DFT results

Within GGA-PBEsol, La2BiO2 in I4/mmm (r2SCAN structure) is found to have a Sharvin conductance per unit area through the (001) plane of 0.00917 ×10¹⁵ S/m², a Sharvin conductance per unit area through the (100) plane of 0.280 ×10¹⁵ S/m², a Sharvin conductance per unit area through the (110) plane of 0.362 ×10¹⁵ S/m², a Sharvin conductance per unit area through the (101) plane of 0.270 ×10¹⁵ S/m² and a Sharvin conductance per unit area through the (111) plane of 0.355 ×10¹⁵ S/m².

Within ωB97M-V//r2SCAN+rVV10, the reaction O-H* + Ru(dmbd)(CO)3 → O-Ru(CO)3(dmbd·H)* (Ru(dmbd)(CO)3 = tricarbonyl(2,3-dimethylbutadiene)ruthenium) on amorphous HfO2 with 6.7 OH per nm² (1.19 nm² cell) (remark: r2SCAN+rVV10 missed its lab check on barriers; a lower path may exist; one patch of a glass that a learned potential made) is found to have a surface reaction barrier starting from the adsorbed state of 1.99 eV and a transition-state energy relative to the separated reactants of 0.81 eV.

An O atom (bonded to 1 In, 2 Ga and 1 Zn; to 2 Ga and 1 Zn without the defect; 2.32 Å from the defect) at interstitial H (charge -1; as a hydroxyl; nearest metals Zn at 2.3 Å, Zn at 2.5 Å, Ga at 2.6 Å, Zn at 2.6 Å and Ga at 2.7 Å) in InGaZnO₄ with an amorphous structure was studied in HSE06 on r2SCAN geometries (remark: such values missed their lab check; a learned potential made the glass; metals trap two of the electrons, and in HSE06 such forms are almost never as stable as charge +1), where its C_Q(¹⁷O) equals 3.01 MHz.

The reaction P-O + H2 → P-H + H-O of one molecule with one P-O bond in BPSG with an atomic ratio B:P:Si = 3:2:14 (modeled as Si₂₈B₆P₄O₇₅) (attack on P in one PO4 unit, breaking a representative 1.56 Å bond to the O that bridges 1 P and 1 Si at 143°) was studied in r2SCAN+rVV10 (remark: this method missed its lab check on reaction energies; the glass is a bond-switching model), where its ΔE_rxn (vs. free molecule + empty glass, negative = favourable) equals 0.50 eV.